DFT results

a-InGaZnO4, In atom (neighbours O at 2.14, 2.17, 2.18, 2.18, 2.19 and 2.29 Å; nearest metal In at 3.22 Å; 3.72 Å from the defect) at interstitial H (charge 0; as H on metal; nearest metals Zn at 1.9 Å, In at 2.7 Å, Ga at 2.9 Å, Ga at 3.2 Å and In at 3.2 Å) by HSE06 on r2SCAN geometries (remark: a learned potential made the glass; the structure isn't a minimum in HSE06; this method's Ga and In couplings were 30 to 70% too small in two measured radicals; the isotropic part lacks core polarization; this form is never the stable one in HSE06) => isotropic ¹¹⁵In hyperfine coupling -18.1 MHz, principal ¹¹⁵In hyperfine value (smallest in size) -17.5 MHz, principal ¹¹⁵In hyperfine value (middle in size) -18.2 MHz, principal ¹¹⁵In hyperfine value (largest in size) -18.5 MHz